First-principles data

| Compound | Case | Functional | Remark | Result |
|---|---|---|---|---|
| hexagonal Cu3P | - | r²SCAN+rVV10//rev-vdW-DF2 | not checked against measurements | energy of formation (from solid Cu and black phosphorus) -0.05 eV per atom |
| Y-substituted wurtzite Al0.67Sc0.33N (16.7% cation-site substitution) | (0001) film at +3% biaxial strain, one quasi-random Al24Sc16Y8N48 cell | DFT-PBEsol | not checked against measurements | lattice constant a 3.515 Å; lattice constant c 4.685 Å |
| ionizing electron–IrCl2(NH2) collision producing IrCl2 + NH2⁺ + 2e in the gas phase | - | CCSD(T)//ωB97X-D3(BJ) | not checked against measurements | thermochemical threshold energy at 0 K 13.85 eV |
| otherwise H-covered Si(001)-2×1 with rebonded SB steps | reaction PH2* + H* → PH* + H2(g) (elimination from an adsorbed fragment; the group's H leaves with the other site's H) at two neighbouring rebonded atoms at a step's foot (Si-PH2 and Si-H), 4.73 nm² cell | RPBE//r²SCAN+rVV10 | not checked against measurements; its electronic state is in doubt; the path's product lies well above the lowest | reaction energy (to the separated products) 2.16 eV; reaction energy (to the adsorbed products, before desorption) 2.18 eV; desorption energy of the gaseous product -0.01 eV |
| carbon-doped oxide (SiCOH) with one CH3 per Si (amorphous Si22C22O33H66 model) | reaction Si-CH3 + H2O → Si-OH + CH4 of one molecule with one Si-CH3 bond, at the bond with the lowest transition state found | rev-vdW-DF2 on r²SCAN+rVV10 geometries | barely checked against measurements; the glass is a bond-switching model; probably about 0.2 eV too low, to judge by coupled cluster on molecules | activation barrier (from the molecule's lowest state beside the bond) 1.83 eV |
| a-In-Zn-O (cation ratio In:Zn = 1:1) | O atom (bonded to 3 In and 1 Zn; 3.71 Å from the defect) at an O vacancy (charge 0; the missing O was bonded to 4 In; nearest metals In at 1.7 Å, In at 2.2 Å, In at 2.3 Å, In at 2.6 Å and Zn at 3.1 Å) | DFT-r2SCAN | not checked against measurements; a learned potential made the glass; includes a lasting rearrangement of the glass; with the core hole its sign may differ | initial-state O 1s binding-energy shift (relative to its element's mean in the defect-free film) 0.34 eV; initial-state O 1s binding-energy shift (relative to the same atom without the defect) -0.16 eV |
| rhombohedral GeTe | tellurium-site carbon (C_Te), in the growth that favours it most, with chemical potentials relative to the elements of 0 eV for C and -0.08 eV for Te | r²SCAN+rVV10 with HSE06 band edges | not checked against measurements | formation energy with Fermi level at valence band top (charge -2) 3.62 eV; formation energy with Fermi level in mid gap 2.91 eV |
| gas-phase ion-pair formation e⁻ + TeCl(OEt) → TeCl⁻ + OEt⁺ (rearranged) + e⁻ | - | B2GP-PLYP-D3(BJ)//ωB97X-D3(BJ) | not checked against measurements | thermochemical threshold energy at 0 K 6.27 eV |